DFT results

r2SCAN+rVV10 predicts that a free-standing (112) film of 8 cation layers cut from tetragonal (P42/nmc) Hf0.5Zr0.5O2 (indexed on a 3.6 × 3.6 × 5.2 Å cell, Hf and Zr in alternate planes, in-plane lattice relaxed, with areas as cut, bare) (remark: not checked against measurements; the film left that phase as it relaxed, and what it became depends on the search) has an effective coordination number (ECN) in cation layer 1 from the surface, top and bottom averaged of 5.3, an effective coordination number (ECN) in cation layer 2 from the surface, top and bottom averaged of 6.6, an effective coordination number (ECN) in cation layer 3 from the surface, top and bottom averaged of 6.8 and an effective coordination number (ECN) in cation layer 4 from the surface, top and bottom averaged of 6.8. r2SCAN+rVV10 predicts that a freestanding (011)-oriented HfO2 thin film 8 cation layers thick, cut from the ferroelectric orthorhombic Pca2_1 phase (polar direction c, strained +1.5% along both in-plane directions, compensating ions added per 38 Å² cell: 1 OH⁻ on the positive side, 1 H⁺ on the negative side) (remark: not checked against measurements) has an effective coordination number CN_eff for cation plane 1, starting from the surface with positive polarization charge of 5.5, an effective coordination number CN_eff for cation plane 2, starting from the surface with positive polarization charge of 6.5, an effective coordination number CN_eff for cation plane 3, starting from the surface with positive polarization charge of 6.8, an effective coordination number CN_eff for cation plane 4, starting from the surface with positive polarization charge of 6.7, an effective coordination number CN_eff for cation plane 5, starting from the surface with positive polarization charge of 6.7 and an effective coordination number CN_eff for cation plane 6, starting from the surface with positive polarization charge of 6.6. r2SCAN+rVV10 predicts that a freestanding (110)-oriented ZrO2 thin film 8 cation layers thick, cut from the ferroelectric orthorhombic Pca2_1 phase (P ∥ c, 5 H2O(ads) per face, 37 Å² cell) (remark: not checked against measurements) has an effective coordination number (ECN) in cation layer 1 from the surface, top and bottom averaged of 6.8, an effective coordination number (ECN) in cation layer 2 from the surface, top and bottom averaged of 6.5, an effective coordination number (ECN) in cation layer 3 from the surface, top and bottom averaged of 6.75 and an effective coordination number (ECN) in cation layer 4 from the surface, top and bottom averaged of 6.7.